DFT results

According to r²SCAN+rVV10, Cs2AgMnSe4 (Fddd) has an avg. Bader charge (Cs) of 0.80 e, an avg. Bader charge (Ag) of 0.25 e, an avg. Bader charge (Mn) of 1.00 e and an avg. Bader charge (Se) of -0.71 e.
According to r²SCAN, La2 S4 Sr1 Y1 (#10) has an avg. Bader charge (Sr) of 1.42 e, an avg. Bader charge (La) of 1.56 e, an avg. Bader charge (Y) of 1.83 e and an avg. Bader charge (S) of -1.59 e.